DD-r²SCAN predicts that a Zn_Ga-N_O pair in monoclinic Ga2O3 (minimum-energy configuration at every charge state) (remark: the pair may not be bound; its two charges lie on unlike sites or axes; not checked against measurements) has a (0/-) CTL above the VBM of 2.58 eV, a pressure coefficient of ε(0/-1) − EV of 0 meV/GPa and a pressure coefficient of the (0/-1) transition level relative to the conduction band, as depth below the CBM of 45 meV/GPa.
r2SCAN gives a Ga atom (bonded to 5 O; 2.40 Å from the defect) at an O vacancy holding two H (charge +2; as one H on metal and a hydroxyl; the missing O was bonded to 3 In and 1 Ga; nearest metals Ga at 2.0 Å, In at 2.1 Å, In at 2.2 Å, In at 2.4 Å and In at 3.6 Å) in amorphous oxide of In and Ga in the atomic ratio 3:1 (remark: such values missed their lab check; a learned potential made the glass) a nuclear quadrupole coupling constant C_Q of ⁷¹Ga of 11.3 MHz and a quadrupole asymmetry parameter η of 0.69.
PBEsol on HSE06 geometries predicts that a N_O-N_O pair in alpha-quartz GeO2 (space group P3121) (charge +1, spin 1/2, about C1 symmetry, nucleus: O with 2 Ge at 1.73 to 1.74 Å, 3.84 Å from the atom with the most spin) has an isotropic ¹⁷O HFCC of -2.70 MHz, an electron–nuclear dipolar coupling constant T for ¹⁷O (A∥ = A_iso + 2T) of -3.50 MHz, an eQV_zz/h at the ¹⁷O nucleus of -7.50 MHz and an atomic spin population (Voronoi partitioning) of 0.020 electrons.
rev-vdW-DF2 gives the surface reaction SiICH3* → CH3* + SiI* on tetragonal MoSi2(110) (Mo/Si termination) (remark: this method missed its lab check) an ETS − EIS, with the adsorbed reactant as initial state of 1.71 eV.
PBEsol predicts that Sr-substituted Pbca Hf0.5Zr0.5O2 (antipolar orthorhombic), Sr/(all cations) = 3.12%, compensating O vacancy site fraction = 1.56% (Zr16Hf15SrO63 SQS supercell, one configuration, matched to the polar phase's (111) plane at -2% biaxial strain, own lowest-energy orientation) (remark: not checked against measurements) has a shortest edge length of the pseudo-cubic unit cell of 4.986 Å, a second-longest pseudocubic lattice parameter of 5.055 Å and a largest of the three pseudocubic cell lengths of 5.207 Å.
HSE06 ΔSCF on r²SCAN+rVV10 geometries gives an I atom (in H2ISi; bonded to Si) of reacted SiH2I2 (split into H2ISi (on O) and I (on La)) on hydroxylated hexagonal La2O3(0001), with 10.0 OH per nm² (coverage 0.83 per nm²) (remark: not checked against measurements; one of several forms of this termination; the surface is metastable, as it has a lower form; other products may be lower; a little less sure, as it converged slowly) an I 3d5/2 binding energy shift relative to I bonded to Si in gas-phase SiH2I2 of -2.76 eV.
rev-vdW-DF2//r²SCAN+rVV10 predicts that the reaction Hf* + 4 F* + 2 C2H6(g) → Hf vacancy + HfF2(C2H5)2(g) + 2 HF(g) at a top Hf atom (originally bonded to 6 F; already out on the surface, 6.3 Å from its lattice site) on fluorinated monoclinic HfO2(-111), with 18.3 F per nm² (in a rebuilt form of the surface, 1.31 nm² cell) (remark: r2SCAN+rVV10 missed its lab check on which materials etch; the surface has many rebuilt forms, and lower ones may exist; the surface is metastable, as it has a lower form) has an overall reaction energy, normalized per atom removed of 6.73 eV.
PBEsol on HSE06 geometries gives a Zr_Al-Y_Al pair in α-Al2O3 (charge 0, spin 1/2, about C3 symmetry, nucleus: Al with 6 O at 1.82 to 1.99 Å, 2.91 Å from the atom with the most spin, mean of 3 alike) (remark: the isotropic part lacks core polarization) a ²⁷Al isotropic hyperfine coupling constant of 7.68 MHz and a ²⁷Al anisotropic hyperfine constant b (A∥ = a + 2b) of 0.46 MHz.
HISS predicts that amorphous indium zinc oxide (In:Zn = 2:1 in atomic ratio) with interstitial hydrogen (sample #4, 168 atoms) (remark: a learned potential made the glass; the activation energy is too high, to judge by measurements) has a percolation barrier for migration, referenced to the deepest site, charge +1 of 1.21 eV.
B3LYP-D4/C-PCM with no outer waters gives [Au(C2H4NO2)(OH)]− in water (linear, singlet, ligand bound by 1 amine N; ligand, in any protonation state: glycinate) an Au–N(amine) bond length of 2.073 Å and a bond distance between gold and the hydroxyl oxygen of 2.018 Å.
LAK on r²SCAN geometries gives an O atom (bonded to 2 Ga and 1 Zn; 2.78 Å from the defect) at an O vacancy holding one H (charge +1; as H on metal; the missing O was bonded to 4 Zn; nearest metals Zn at 2.0 Å, Zn at 2.0 Å, Zn at 2.9 Å, Zn at 2.9 Å and Zn at 3.3 Å) in amorphous In-Ga-Zn oxide (In:Ga:Zn = 1:3:6) (remark: such values missed their lab check; a learned potential made the glass) a ¹⁷O quadrupolar coupling constant C_Q of 4.69 MHz.
G0W0@ωB97X-D3(BJ)//ωB97X-D3(BJ) predicts that gaseous Sc(SH)2 (name: bis(sulfanyl)scandium) (remark: not checked against measurements) has an IE of occupied level 1, numbered from the top with degenerate levels merged of 7.0 eV, an IE of occupied level 2, numbered from the top with degenerate levels merged of 9.6 eV, an IE of occupied level 3, numbered from the top with degenerate levels merged of 9.8 eV, an IE of occupied level 4, numbered from the top with degenerate levels merged of 10.8 eV, an IE of occupied level 5, numbered from the top with degenerate levels merged of 10.9 eV and an IE of occupied level 6, numbered from the top with degenerate levels merged of 13.5 eV.
r²SCAN on r²SCAN+rVV10 geometries gives an O atom (bonded to Mo) of intact adsorbed MoOCl4 on pristine (-111) facet of m-ZrO2 (surface concentration Γ = 0.75 nm⁻²) (remark: partly dissociated, with a bond stretched by over 18%) an O Bader charge (ground state) of -0.69 e, a q_Bader(O) with the core hole (hole charge included) of -0.50 e and a Bader electrons gained by the adsorbate upon core-hole creation (overestimates the charge transfer) of 0.30.
r²SCAN+rVV10 predicts that the etch step (*O)3Si(NH2) + HCl(g) → (*O)3SiCl + NH3(g) (HCl replacing NH2) on low-cristobalite SiO2(101) with 4.9 NH2 per square nanometre (1.63 nm² surface cell) (remark: a proton is already shared or passed in the adsorbed state; the saddle covers only a later part of the step; the surface is metastable, as it has a lower form) has a barrier ZPE correction (referenced to the adsorbed initial state) of 0.03 eV.
LC-ωPBE-D3(BJ)/SMD//B3LYP-D4 predicts that Ge-H cleavage, GeH2(SiH3)-H cluster for SiGe, OH⁻ with N(CH3)4⁺, aqueous (explicit solvation by 3 extra waters, 1 molar etchant in preassociated form, direct channel, not via an adduct) (remark: this method missed its lab check; no saddle was found, so a constrained structure stands in for it) has a Gibbs free energy of the first transition state (Ge-O bond formation and Ge-H bond cleavage) relative to the separated reactants at 25 °C of 119.3 kJ/mol.
DD-r²SCAN gives a F_i-P_N pair in GaN (N↑ − N↓ equivalent to 0 μB at q = +1 and 1 μB at q = 0) (remark: one charge is never the lowest (negative U)) a (+/0) CTL above the VBM of 1.90 eV and a (+/0) CTL below the CBM of 1.79 eV.
r²SCAN on HSE06 geometries predicts that La on Hf's site next to W on Hf's site in monoclinic HfO2 (space group P21/c) (charge -1, spin 1, about C1 symmetry, nucleus: O with 1 W at 2.00 Å, 1 Hf at 2.03 Å and 1 La at 2.41 Å, 2.0 Å from the atom with the most spin) (remark: in a test radical the isotropic part was over 25% off the all-electron value) has an isotropic ¹⁷O HFCC of -3.28 MHz and an electron–nuclear dipolar coupling constant T for ¹⁷O (A∥ = A_iso + 2T) of -2.41 MHz.
B3LYP-D4/C-PCM gives TS2 of H2O2-mediated oxidation of the Si-Si bond in the Si(SiH3)(OH)2-SiH3 cluster (silicon model) in aqueous solution (1 further explicit water, etchant at 1 mol/L, multistep oxidation; at this point: Si-O forms, Si-Si breaks, O-O breaks and H transfer) a d(Si–Si) for the bond to the leaving group of 2.460 Å and a magnitude of the imaginary wavenumber of 402 cm⁻¹.
HISS predicts that a regular Si atom (as a self-trapping site) near the interface of HfO2/nitrided SiO2 on Si(001) (1.1 Å into the amorphous SiO2 from interface 3, the second interface of SiO2 with HfO2, at a site bonded to 2 N + 2 O, Fermi level at the VBM of Si) (remark: one site in one model; not checked against measurements) has a relative formation energy at q = 0, referenced to the neutral site as built of 0.00 eV.
r²SCAN-D4/SMD//B3LYP-D4 gives aqueous-phase OH⁻ attack cleaving the Ge–N linkage of the GeF3-NH2 cluster representing an oxidized germanium nitride surface (with 3 extra explicit water molecules and 1 M etchant, via an associative route) (remark: this method missed its lab check) a Gibbs free energy change at 25 °C on going from the separated reactants to transition state 4 (breaking of the Ge-N bond) of -92.1 kJ/mol and a Gibbs free energy of the product complex relative to the separated reactants at 25 °C of -120.4 kJ/mol.
HSE06 (partly with r²SCAN force constants) + T-matrix and Boltzmann transport predicts that Ce_Zn in ZnO (q = +2, defect density 1×10²⁰ cm⁻³, without phonon-carrier scattering, orientational average) (remark: the same calculation in r2SCAN missed its lab check on dopants that give free carriers; the defect's scattering is probably a little low) has a relative lowering of the 300 K lattice thermal conductivity of 55 % and an increase in thermal resistivity at 300 K of 23 m K/kW.
r²SCAN-D4/SMD//B3LYP-D4 with no outer waters predicts that the aqueous conversion of [La(H3SiO4)2(H2O)6]⁺ (square antiprismatic, singlet, ligand bound by 2 O, protonated at O ×6) to [La(H3SiO4)2(H2O)5]⁺ (capped octahedral, singlet, ligand bound by 2 O, protonated at O ×6) (balanced by liquid water; ligand, in any protonation state: silicate) (remark: not checked against measurements) has a standard free energy change ΔG° at 25 °C of 7.3 kJ/mol.
r²SCAN+rVV10 predicts that a single Mg atom adsorbed on Au(111) has a shortest distance to an Au atom at the transition state of the lowest-barrier hop of 2.53 Å, a saddle-point height over the outermost atom of the clean surface, lowest-energy hopping path of 1.88 Å, a Bader charge at the saddle point for the most favorable hop of 1.33 e and an adatom spin moment magnitude (Hirshfeld) at the lowest-barrier hopping saddle point of 0.00 μ_B.
HSE06 on r²SCAN geometries gives a Zn atom (bonded to 4 O at 1.89 to 2.04 Å) in amorphous oxide of Ga and Zn in the atomic ratio 1:2 (pristine, quenched model 6) (remark: such values missed their lab check; a learned potential made the glass) a ⁶⁷Zn C_Q of -21.4 MHz.